Calculations on AgLa₃O₅ (P2₁/m) with DFT (r2SCAN) yield a crystallographic density D_x of 6.45 g/cm^3 and a cohesive energy per atom of 6.28 eV atom⁻¹.
Calculations on Cu₅FeGa₄O₁₃Sc₂ (P6̄m2) with r²SCAN+U yield a crystallographic density D_x of 5.48 g/cm^3 and a formation energy with respect to competing phases of 62 meV/atom.
Calculations on I₁₁Mn₂Rb₇ (Pc) with r²SCAN+U+rVV10 yield a crystallographic density D_x of 3.78 g/cm^3 and a formation energy with respect to competing phases of 25 meV/atom.
Calculations on Al₂HfSe₅ (P2₁/m) with r²SCAN+rVV10 yield a crystallographic density D_x of 4.92 g/cm^3, a formation energy with respect to competing phases of 32 meV/atom and a cohesive energy per atom of 4.63 eV atom⁻¹.
Calculations on IrSe₆SnTe (C2/m) with r²SCAN+rVV10 yield a crystallographic density D_x of 6.80 g/cm^3, a formation energy with respect to competing phases of 16 meV/atom, a cohesive energy per atom of 3.59 eV atom⁻¹ and a DOS(E_F) of 0.25 per eV per atom.
Calculations on potassium trichloridocuprate(II) (KCuCl₃) (Ibam) with r²SCAN+U yield a crystallographic density D_x of 2.92 g/cm^3. Experimentally, KCuCl3 (monoclinic, P21/c) has a density of 2.86 g/cm³.
Calculations on Mg₇NiO₈ (P4/mmm) with r²SCAN+U yield a crystallographic density D_x of 3.99 g/cm^3 and a formation energy with respect to competing phases of 1 meV/atom.
With DFT (r2SCAN), we obtain for Ba₄FMn₂O₁₀SbSc (I4₁md) a crystallographic density D_x of 6.12 g/cm^3, a formation energy with respect to competing phases of 64 meV/atom and a cohesive energy per atom of 5.46 eV atom⁻¹.
Calculations on α-iron disilicide with DFT (r2SCAN) yield a crystallographic density D_x of 5.06 g/cm^3, a formation energy with respect to competing phases of 71 meV/atom, a cohesive energy per atom of 4.88 eV atom⁻¹ and a DOS(E_F) of 0.30 per eV per atom. Experimentally, it has a density of 4.99 g/cm³ (ferdisilicite (tetragonal)).
With DFT (r2SCAN), we obtain for Ca₃OS₄Ti (Pnnm) a crystallographic density D_x of 2.81 g/cm^3, a formation energy with respect to competing phases of 147 meV/atom and a cohesive energy per atom of 5.14 eV atom⁻¹.
With DFT (r2SCAN), we obtain for Li4Hg2O3 (C2/m) a crystallographic density D_x of 6.63 g/cm^3, a formation energy with respect to competing phases of 33 meV/atom and a cohesive energy per atom of 3.20 eV atom⁻¹.
With r²SCAN+rVV10, we obtain for Ag₃Cl₆Ru (R3̄) a crystallographic density D_x of 4.93 g/cm^3, a formation energy with respect to competing phases of 19 meV/atom and a cohesive energy per atom of 3.12 eV atom⁻¹.
Calculations on CrO₄Os (P2₁2₁2) with DFT (r2SCAN) yield a crystallographic density D_x of 8.33 g/cm^3, a formation energy with respect to competing phases of 17 meV/atom and a cohesive energy per atom of 5.50 eV atom⁻¹.
Calculations on Cs5KAsI3 (P21) with DFT (r2SCAN) yield a crystallographic density D_x of 3.74 g/cm^3, a formation energy with respect to competing phases of 46 meV/atom and a cohesive energy per atom of 2.29 eV atom⁻¹.
Calculations on YCrMoN4 (Pc) with DFT (r2SCAN) yield a crystallographic density D_x of 6.25 g/cm^3, a formation energy with respect to competing phases of 116 meV/atom and a cohesive energy per atom of 5.55 eV atom⁻¹.
Calculations on CrLiO₆Tc₂ (R3) with r²SCAN+U yield a crystallographic density D_x of 5.65 g/cm^3 and a formation energy with respect to competing phases of 41 meV/atom.
Calculations on CdGaAsS (R3m) with DFT (r2SCAN) yield a crystallographic density D_x of 5.02 g/cm^3, a formation energy with respect to competing phases of 12 meV/atom and a cohesive energy per atom of 3.05 eV atom⁻¹.
With DFT (r2SCAN), we obtain for BaCuInRaS₄ (P2₁/c) (nonmagnetic calculation) a crystallographic density D_x of 5.24 g/cm^3 and a cohesive energy per atom of 4.20 eV atom⁻¹.
Calculations on B₂Fe₅W (I4/mcm) with DFT (r2SCAN) yield a crystallographic density D_x of 9.05 g/cm^3, a formation energy with respect to competing phases of 405 meV/atom, a cohesive energy per atom of 5.26 eV atom⁻¹ and a DOS(E_F) of 0.58 per eV per atom.
Calculations on ORh₂S₂ (P3₂21) with r²SCAN+rVV10 yield a crystallographic density D_x of 6.92 g/cm^3, a formation energy with respect to competing phases of 9 meV/atom and a cohesive energy per atom of 4.88 eV atom⁻¹.
Calculations on AgNbO₄ (Pba2) with DFT (r2SCAN) yield a crystallographic density D_x of 5.71 g/cm^3 and a cohesive energy per atom of 5.04 eV atom⁻¹.
Calculations on GaGe (Imm2) with DFT (r2SCAN) yield a crystallographic density D_x of 5.53 g/cm^3, a cohesive energy per atom of 3.29 eV atom⁻¹ and a DOS(E_F) of 0.195 per eV per atom.
With r²SCAN+rVV10, we obtain for AlFe₂ (P3̄m1) a crystallographic density D_x of 6.30 g/cm^3, a cohesive energy per atom of 4.66 eV atom⁻¹ and a DOS(E_F) of 0.917 per eV per atom.
Calculations on CaNdNi₆ (P4/mmm) with DFT (r2SCAN) yield a crystallographic density D_x of 6.95 g/cm^3, a formation energy with respect to competing phases of 307 meV/atom and a DOS(E_F) of 0.71 per eV per atom.